Calculated properties

According to HSE06, a N self-interstitial in beta-Si3N4 (net spin moment: 1 μB for charge 0, 0 μB for charge -1, metastable defect configuration for charge 0) (remark: such values missed their lab check) has an emission FWHM at 0 K for electron capture in charge state 0 of 0.68 eV.
At the PBEsol level, a H interstitial defect in cubic Ag (Fm-3m) (at the energy minimum of the migration path) (remark: a rival form or path lies close; this method missed its lab check) shows a diagonal component of the isotropic elastic dipole tensor, P11 = P22 = P33 (positive for lattice expansion) of 2.1 eV.
According to r2SCAN+rVV10, the band of the rock of CH3 bonded to N (the 2nd highest in wavenumber of 3 such; one mode per cell) at the reacting site after the step SiMe3(NMe2) → SiMe3* + NMe2* on clean (0001) face of α-phase Al2O3 (slab model with a cell area of 1.4 nm²) (remark: not checked against measurements; the product may have lower forms) has an absolute IR intensity A per cell (E-field perpendicular to the surface) of 4.0 km/mol.
At the r²SCAN level, a Zn atom (bonded to 5 O; 3.23 Å from the defect) at interstitial H (charge -1; as H on metal; nearest metals Zn at 1.7 Å, In at 1.8 Å, Ga at 2.8 Å, In at 3.2 Å and Zn at 3.2 Å) in amorphous In-Ga-Zn oxide (In:Ga:Zn = 1:3:2) (remark: such values missed their lab check; a learned potential made the glass; the structure isn't a minimum in HSE06; usually not the lowest form at this charge) shows a ⁶⁷Zn NQCC (C_Q) of -16.0 MHz and an EFG tensor asymmetry of 0.48.
According to RPBE + a wind-force scattering model, the jump of one solute In atom into a neighboring Ru vacancy in Ru (P63/mmc) (2.64 Å jump with fractional vector 0.33, 0.67, 0.5) (remark: the same calculation in r2SCAN missed its lab check; its sign is often wrong in transition metals) has an electron-wind coefficient K = Z*_wind ρ for current along the jump (negative for a push along the electron flow) of 72 μΩ-cm.
According to HSE06 on r2SCAN geometries, an O atom (bonded to 2 In and 2 Ga at 1.95 to 2.65 Å) in amorphous In-Ga oxide (In:Ga = 1:1) (defect-free, quenched sample 1) (remark: such values missed their lab check; a learned potential made the glass) has a ¹⁷O quadrupole coupling C_Q (eQV_zz/h) of 3.53 MHz.
According to r²SCAN, an Ga atom dissolved interstitially in amorphous TaN (inserted into the largest voids, then relaxed, average over sites) (remark: a learned potential made the glass) has a q_Bader(Ga) at the lowest-barrier saddle point of 0.40 e, a V_Bader(Ga) at the lowest-barrier saddle point of 14.2 Å3, a magnetic moment of Ga at the saddle point of the lowest-barrier hop of 0.0 μB and a d_min(Ga–X), X = any atom, at the lowest-energy-barrier saddle point of 2.00 Å.
At the DD-PBE0 on HSE06 geometries level, a vacancy of As next to interstitial H in zinc-blende GaAs (F-43m) (charge -1, spin 1/2, about C1 symmetry) (remark: this charge is never the stable one) shows a total spin population on the As atoms of 0.38 electrons, a total spin population on the Ga atoms of 0.56 electrons and a total spin population on the H atoms of 0.06 electrons.
According to HSE06 on r2SCAN geometries, a Ga atom (bonded to 4 O; 2.29 Å from the defect) at interstitial H (charge +1; as a hydroxyl; nearest metals Ga at 2.3 Å, Ga at 2.4 Å, Ga at 2.5 Å, Ga at 2.8 Å and Ga at 3.4 Å) in amorphous In-Ga oxide (In:Ga = 1:5) (remark: such values missed their lab check; a learned potential made the glass; includes a lasting rearrangement of the glass) has a C_Q(⁷¹Ga) of 14.3 MHz.
At the r2SCAN+rVV10 level, ZrO2, tetragonal, S.G. P42/nmc, cation sites 6.25% La and 6.25% Ta (in-plane cell vectors of the polar phase's (001) plane scaled by 0% biaxial strain, own orientation of lowest energy, one special quasi-random Zr28La2Ta2O64 cell) shows a cell volume per cation of 34.47 Å3 and a σin-plane, mean (+ tensile, − compressive) of 0.2 GPa.
According to rev-vdW-DF2, AbBcA BaCcB-stacked bilayer In2S3 (α-In2Se3 structure) with the tetrahedral sides facing outward (planes listed from the bottom, A/B/C for anions, doped via symmetric top and back gates, Fermi-Dirac smearing of 300 K, atomic coordinates frozen) (remark: not checked against measurements) has a fraction of free carriers localised on layer 1 from the bottom at an electron concentration of 0.3×10¹³ cm⁻² of 0.50, a fraction of free carriers localised on layer 2 from the bottom at an electron concentration of 0.3×10¹³ cm⁻² of 0.50, a fraction of free carriers localised on layer 1 from the bottom at an electron concentration of 1×10¹³ cm⁻² of 0.50, a fraction of free carriers localised on layer 2 from the bottom at an electron concentration of 1×10¹³ cm⁻² of 0.50, a fraction of free carriers localised on layer 1 from the bottom at an electron concentration of 3×10¹³ cm⁻² of 0.50 and a fraction of free carriers localised on layer 2 from the bottom at an electron concentration of 3×10¹³ cm⁻² of 0.50.
At the LC-ωPBE-D3(BJ)/SMD//B3LYP-D4 with no outer waters level, the aqueous conversion of [Sr(C2O4)(H2O)6] (square antiprismatic, singlet, ligand bound by 2 carboxyl O) to [Sr(C2O4)(H2O)6] (capped octahedral, singlet, ligand bound by 1 carboxyl O) (ligand, in any protonation state: oxalate) (remark: not checked against measurements) shows a standard Gibbs energy difference (products − reactants) at 25 °C of 11.4 kJ/mol.
At the ωB97M-V//ωB97X-D3(BJ) level, the gas-phase ion-pair formation e⁻ + SnMe3(OAc) → SnMe2(OAc)⁺ + CH3⁻ + e⁻ (remark: not checked against measurements) shows a thermodynamic threshold energy at 0 K of 8.77 eV.
At the r2SCAN+rVV10 level, an O atom (bonded to C, and to 3 Mo of the surface) of intact adsorbed tBuCOOH on Mo(110) (clean surface) (θ = 0.89 nm⁻²) shows a d_O-C of 1.44 Å, a smallest r(O–Mo) to a substrate atom of 2.15 Å, an O-Mo bond length to surface (max) of 2.32 Å and a perpendicular height above the outermost heavy atom of the adsorbate-free substrate of 1.5 Å.
At the RPBE//r2SCAN+rVV10 level, the reaction Ga* + 3 F* + Al(CH3)3(g) → Ga vacancy + GaF2(CH3)(g) + AlF(CH3)2(g) at a top Ga atom (originally bonded to 5 F) on 5-fold site on the GaF3(01-12) surface (in-plane supercell area: 2.01 nm2) (remark: r2SCAN+rVV10 missed its lab check on which materials etch) shows an overall energy of reaction per atom etched of 0.72 eV.
According to r²SCAN, the hcp Ru(0001) / 3 atomic planes of N-terminated rock-salt TiN(111) / CsCl-type RuAl(110) junction (bottom-up layer order, 12:10:6 surface meshes in the common cell, largest strain 3.8%, in-plane misorientation of close-packed rows 27° between layers 1 and 2 and 21° between layers 2 and 3) (remark: an idealized interface) has an areal Bader charge density of the bottom Ru of 5.7 e/nm², an areal Bader charge density of the TiN of -14.2 e/nm² and a Bader-partitioned net charge per unit area of the upper RuAl of 8.5 e/nm².
According to optB88-vdW//r2SCAN+rVV10, bis(tert-butylimido)bis(dimethylamido)molybdenum adsorbed on a full inhibitor layer of butylphosphonic acid (bound by BuPO3H2 → PC4H10O3* + ½ H2; 5.4 per nm²), less one molecule per cell, on bare W(110) slab (1.48 nm² periodic slab model) (remark: not checked against measurements; the reference layer relaxed to a lower form) has a molecular ΔE_ads (negative for binding) of -0.93 eV.
At the rev-vdW-DF2 on r2SCAN+rVV10 geometries level, an Cr adatom on suspended graphene containing a divacancy (DV) (remark: the same calculation in r2SCAN+rVV10 missed its lab check) shows a binding energy at the global-minimum site with respect to the free atom, positive if bound of 5.07 eV, an ETS (through-sheet penetration, free atom = 0) of -4.57 eV, an energy change from an adatom on the pristine sheet to the most stable site of -4.66 eV and an energy at the through-sheet saddle point with respect to an adatom on the defect-free sheet of -4.17 eV.
At the a mean-field microkinetic model on optB88-vdW//rev-vdW-DF2 (worse than guessing on published processes) level, thermal AB-cycle ALD of CoSi2 (A = Co(CH2CHCH2)(CO)3, B = Si2H6) on Si-terminated CoSi2(111) (doses: 10 Pa for 2 s then 100 Pa for 10 s, with 5 s purges) (remark: this model missed its lab check; growth from the precursor alone may be false; the model has no sink for the precursor's carbon, so any that stays limits growth; no growth of CoSi2, with solid C favoured; that may be false, as this functional puts deposition too far uphill) shows a net Co loading per cycle at T = 200 °C of 0.11 atoms/nm² and a net Si loading per cycle at T = 200 °C of 0.21 atoms/nm².
At the HISS level, the F-for-O substitution in amorphous In-Ga oxide with 3 In to every 1 Ga (at the oxygen site bound to gallium at 1.89 and 1.98 Å and to indium at 2.15 and 2.45 Å prior to defect formation) (remark: a learned potential made the glass; not checked against measurements; one site in one model) shows a trap depth Ec − Et (+1/-1) of -1.39 eV.
According to r2SCAN+rVV10, the reaction Si-O + HF → Si-F + H-O of one molecule with one Si-O bond in vitreous Si4O5N2 (at one 1.65 Å bond picked for a low product, with the attacked Si bonded to 2 O and 2 N, and the leaving O to 2 Si at an angle of 91° to the bond, in the product) (remark: a learned potential made the glass; the attacked bond doesn't fully break) has a separation between the Si under attack and the departing O of 2.05 Å, a distance between the attacked Si and the F of the molecule of 1.61 Å, a distance between the F of the molecule and the transferred H of 3.16 Å and a distance d(O–H) between the leaving and transferred atoms of 0.97 Å.
At the ωB97M-V/SMD//B3LYP-D4 level, NH3-facilitated water attack on cluster-modeled InAs (In(OH)2(H2O)-AsH2) with In-As bond rupture in an aqueous medium (extra explicit waters: 3, etchant: 1 M, path: new group binds to the metal first) (remark: this method missed its lab check; includes the metal's uptake of water; the metal may hold too few waters) shows a Gibbs energy of the third intermediate relative to the separated reactants (with the bond whole and no new group other than water on the metal, 25 °C) of 44.5 kJ/mol and a G(product complex) − G(separated reactants) at 25 °C of 36.9 kJ/mol.
At the RPBE level, LiTaO3 (R3c) (LiNbO3-type structure, in shear on (01-12) along [01-1-1], other stresses relaxed) (remark: the same calculation in r2SCAN missed its lab check; the crystal gives way abruptly) shows a theoretical shear strength at the first true-stress peak of 6.49 GPa.
According to r2SCAN on r2SCAN+rVV10 geometries, a surface Zr atom (bonded to 6 O, and to O of the adsorbate; 0.8 Å below the adsorbate-free surface's top heavy atom; one of 2 alike) beside intact adsorbed acetic acid on bare m-ZrO2(-111) surface (θ = 0.75 nm⁻²) (remark: at best metastable, as a reacted form is lower) has an atoms-in-molecules (AIM) charge on Zr in the ground state of 2.64 e, a Bader charge on Zr in the core-hole state, including the charge of the hole of 2.70 e and a CLS_max − CLS_min for Zr 3d5/2 over like atoms (initial state) of 0.12 eV.